DFT results

## HfLaBa<sub>2</sub>O<sub>6</sub> (#12)
r²SCAN results
first-neighbor distance r(Hf–O): 2.08 angstrom
first-neighbor distance r(La–O): 2.36 angstrom
first-neighbor distance r(Ba–O): 2.68 angstrom

## antiperovskite Rb<sub>3</sub>OBr
r2SCAN+rVV10 results
first-neighbor distance r(Rb–O): 2.71 angstrom
first-neighbor distance r(Rb–Br): 3.84 angstrom

## PuK<sub>2</sub>Cl<sub>4</sub>F<sub>2</sub> (#12)
r2SCAN+rVV10 results
first-neighbor distance r(Pu–F): 2.09 angstrom
first-neighbor distance r(Pu–Cl): 2.63 angstrom
first-neighbor distance r(K–F): 2.69 angstrom

## Sn<sub>2</sub>AlGaBa<sub>3</sub> (#44)
r²SCAN results
first-neighbor distance r(Ga–Al): 2.48 angstrom
first-neighbor distance r(Al–Sn): 2.76 angstrom
first-neighbor distance r(Ga–Sn): 2.77 angstrom
first-neighbor distance r(Ba–Ga): 3.60 angstrom
first-neighbor distance r(Ba–Sn): 3.61 angstrom

## V2Ni21B6 (Fm-3m)
r²SCAN results
first-neighbor distance r(Ni–B): 2.04 angstrom
closest Ni–Ni contact distance: 2.34 angstrom
first-neighbor distance r(V–Ni): 2.35 angstrom

## Rh<sub>3</sub>Mn<sub>2</sub>Ge (#65)
r²SCAN results
first-neighbor distance r(Rh–Ge): 2.53 angstrom
first-neighbor distance r(Mn–Rh): 2.61 angstrom

## Au<sub>4</sub>Sc<sub>4</sub>La<sub>5</sub> (#87)
r²SCAN results
first-neighbor distance r(Sc–Au): 2.76 angstrom
first-neighbor distance r(La–Au): 3.20 angstrom

## CsHoIn2Br6 (R3)
r2SCAN+rVV10 results
first-neighbor distance r(Ho–Br): 2.76 angstrom
first-neighbor distance r(In–Br): 3.14 angstrom
first-neighbor distance r(Cs–Br): 3.44 angstrom